Computed values

r2SCAN-D4//rev-vdW-DF2 predicts that the sublimation 1/2 Ga2(C2H7N2)2H4(s) → GaC2H9N2(g) (C2H7N2 has SMILES CN(C)[NH-]) (molecular crystal, space group Cc, 2 formula units per primitive cell) (remark: the same calculation in rev-vdW-DF2 missed its lab check on differences between like compounds) has a static sublimation energy (no vibrations) of 148.5 kJ/mol and a sublimation enthalpy at 298 K of 141.1 kJ/mol.
PBE0-D3(BJ)//ωB97X-D3(BJ) predicts that the gas-phase ion-pair formation e⁻ + BiO → Bi⁺ + O⁻ + e⁻ (remark: not checked against measurements; an atom's spin-orbit lowering may be too small) has a thermochemical threshold energy at 0 K of 9.46 eV.